Simulation summary

V_N–H complex near the Si3N4/polar GaN interface, 1.4 Å into the GaN from interface 1, the Ga face, (0001), of GaN against Si3N4 by r2SCAN (remark: one site in one model; one charge is only metastable; the passivant doesn't stay bonded at the defect; the defect moves or rebonds away from this site; its depth differs with its charge; the same calculation in HSE06 missed its lab check) -> defect transition level (0/-1) above EV of GaN 2.69 eV, defect transition level (-1/-2) above EV of GaN 2.90 eV
SH-treated Ga dangling bond (N3 back-bonded) near the SiO2/GaN interface on the polar faces, 0.6 Å into the GaN from interface 1, the Ga face, (0001), of GaN against SiO2 by HISS (remark: one site in one model; a lower structure may be missing; the passivant also bonds to other atoms; a nearby site is lower; a lower state of another sort isn't counted; its depth differs with its charge; the same calculation in HSE06 missed its lab check) -> defect transition level (+2/0) above EV of GaN 0.94 eV